Calculated properties

- zinc-blende BePo (F4̄3m): hybrid DFT (HSE06) least vertical distance from the holes' band to the next, near its edge, in HSE06 0.00 eV